Computed values

MACE-MPA-0 (machine-learned potential) run on monoclinic TaSc2LiO6 [P21/c, no. 14] finished: volume = 11 Å³/atom
PBEsol run on tetragonal In2Pb3O5Se [P4/mmm, no. 123] finished: energy of formation = -1.1 eV/atom
LDA run on cubic Si4GeC3 [P-43m, no. 215] finished: density of states within about 0.4 eV of the Fermi level = 0.180 states/eV per atom, energy of mixing from SiC and SiGe in the F-43m structure = 399.1 meV/atom
PET-OMAD-S (machine-learned potential) run on rhombohedral silver indium telluride (AgInTe2) [R-3m, no. 166] finished: bulk modulus = 55 GPa; vs experiment: AgInTe2 (chalcopyrite, I-42d): bulk modulus = 29.6 GPa